| crystal | symmetry | theory | density [g/cm^3] | formation energy with respect to competing phases [meV/atom] | cohesive energy per atom [eV per atom] | density of states at the Fermi level [per eV per atom] |
|---|---|---|---|---|---|---|
| Pd5Te6 | P-31m, #162 | r2SCAN | 8.54 | 28 | 3.44 | 0.57 |